First-principles data

| formula | symmetry | system | functional | remark | result |
|---|---|---|---|---|---|
| reaction of gaseous SiH₂I₂ with Si(CH₃)₃(N(CH₃)₂) to give SiH₂IN(CH₃)₂ and SiI(CH₃)₃ | - | - | r2SCAN-D4//ωB97X-D3(BJ) | not checked against measurements | heat of reaction ΔH at 298 K -36.0 kJ/mol |
| gas-phase protolysis Pt(CH3)(cod)I + HI → Pt(cod)I2 + CH4 | - | cod: 1,5-cyclooctadiene | transition-state theory with Eckart tunneling on PW6B95-D3(BJ)//ωB97X-D3(BJ) | the same calculation in ωB97M-V missed its lab check on rates | decadic logarithm of the reaction rate constant in cm³ per molecule per second at 100 °C in the high-pressure limit -21.4; decadic logarithm of the reaction rate constant in cm³ per molecule per second at 200 °C in the high-pressure limit -20.0; decadic logarithm of the reaction rate constant in cm³ per molecule per second at 300 °C in the high-pressure limit -19.0; decadic logarithm of the reaction rate constant in cm³ per molecule per second at 400 °C in the high-pressure limit -18.3 |
| ferroelectric orthorhombic hafnium dioxide | - | In_Hf center, charge +1, spin 1, about C1 symmetry, nucleus: Hf with 7 O at 2.03 to 2.18 Å, 3.16 Å from the atom with the most spin | DD-PBE0 on HSE06 geometries | a lower, rearranged state exists; the electron may be partly the host's own | atomic spin population (Voronoi partitioning) -0.022 electrons |
| (0001)-oriented wurtzite-phase ZnO, surface-hydroxylated to 5.6 bridging OH groups/nm² | - | surface Zn atom (bonded to H and 3 O; 1.4 Å below the adsorbate-free surface's top heavy atom) beside reacted B2H6 (rearranged), surface concentration Γ = 0.92 nm⁻² | HSE06 ΔSCF on r2SCAN+rVV10 geometries | its lab check passed, but had no case like this; the slab has an unscreened polarization field; the slab's own field lowers the top's lines by roughly 0.2 eV against the substrate's; other products may be lower | Zn 2p3/2 BE shift from the substrate signal 0.49 eV |
| platinum | No. 225 | Sᵢ center, most stable configuration, S chemical potential from H₂S (reactant) and H₂ (product) | RPBE on rescaled r2SCAN geometries | not checked against measurements; run without spin, though r2SCAN would give the crystal moments; the small cell strains the interstitial, raising its energy | energy of solution ΔE_sol (ZPE not included) 2.73 eV; heat of solution with the ZPE correction calculated in r2SCAN 2.68 eV |
| tungsten (110) (clean starting surface, added hydrogen coverage 21.2 nm⁻²) | - | recoil ejection of H from the surface, topmost H, bonded to 2 W atoms of the slab, initial velocity along the outward normal, 0.85 nm² supercell, T = 0 K | r2SCAN molecular dynamics | not checked against measurements | outward E_kin of H after escape (estimate for 2.985 eV recoil) 0.10 eV; outward E_kin of H after escape (estimate for 4.326 eV recoil) 1.43 eV |
| reaction of [Ba(C₅H₇O₂)(H₂O)₇]⁺ with H₂O in water to give [Ba(C₅H₇O₂)(OH)(H₂O)₇] and H⁺ | - | ligand, in any protonation state: acetylacetonate | r2SCAN-D4/SMD//B3LYP-D4 with no outer waters and a literature proton hydration energy | the same calculation in ωB97M-V/SMD missed its lab check; the method's mean absolute error on like measurements is 4.0 log units | ionisation constant pKa at 25 °C 14.2 |
| rhombohedral Bi2Se3 | R-3m | Cr on Bi's site | HSE06 | - | nearest-neighbour distance dNN of Cr (neighbour: Se), charge 0 2.58 Å; off-center displacement of Cr (charge state 0) 0.32 Å |
| gaseous InBrCl2 | - | - | ωB97X-D3(BJ) | - | electric dipole magnitude 0.47 D |
| Ta_3/β-Si₃N₄(0001) (bare surface) | - | lowest-energy structure lying parallel to the surface | r2SCAN+rVV10 | the surface is metastable, as it has a lower form | shortest Ta-Ta distance in the cluster 2.66 Å; shortest adsorbate–N(surface) distance 1.91 Å; net Bader charge of the cluster 3.44 e; cluster-projected net spin moment, Hirshfeld scheme 1.5 μB; adhesion energy of the cluster to the support, without cluster relaxation energy (positive = attractive) 18.39 eV |
| amorphous 1:1:2 indium-gallium-zinc oxide | - | O atom (bonded to 1 In, 1 Ga and 2 Zn; 2.92 Å from the defect) at an O vacancy holding one H (charge -1; as H on metal; the missing O was bonded to 1 In, 1 Ga and 1 Zn; nearest metals Ga at 1.7 Å, In at 2.2 Å, Zn at 2.4 Å, Zn at 3.1 Å and Zn at 3.2 Å) | LAK on r2SCAN geometries | such values missed their lab check; a learned potential made the glass; it may ionize in a larger cell; metals trap two of the electrons, and in HSE06 such forms are almost never as stable as charge +1; the sign means little, as η is near 1 | C_Q(¹⁷O) -3.15 MHz |
| α-quartz SiO₂(101̄0) carrying 7.6 nm⁻² of vicinal silanols | - | Al atom (bonded to 3 Cl, and to O of the surface) of intact adsorbed AlCl3, surface concentration Γ = 0.76 nm⁻² | PBEsol ΔSCF on r2SCAN+rVV10 geometries | not checked against measurements | Al 2p3/2 core-level shift with respect to Al bound to 3 Cl atoms in gaseous AlCl₃ -1.66 eV |